DFT results

HISS run on CoTeO3 in Pnma, (001) surface, 10.5 Å film (remark: not the ground state) finished: electron affinity χ = 2.26 eV